InB4PSb4 in I-4 was studied in HSE, where its density equals 5.965 g/cm³, its mean distance to the nearest neighbour equals 2.192 Å, its lattice constant a equals 8.397 Å, its lattice constant c equals 5.338 Å and its mean distance from the B site to its 4 nearest neighbours equals 2.242 Å.